Calculated properties

Formula & System & Theory & Interatomic distance from gallium to the oxygen atom of the leaving ligand in the reactant [Å] & sum of Wiberg-Mayer bond orders to the leaving ligand & q$_{Bader}$(LG), reactant (LG = leaving group) [e] & Vertical electronic dissociation energy (unrelaxed fragments) [kJ mol⁻¹] \\
\hline
the gas-phase reaction GaCl2(hfac) → GaCl2 + hfac & hfac: hexafluoroacetylacetonato & PBE0-D3(BJ) & 1.916 & 0.94 & -0.66 & 467 \\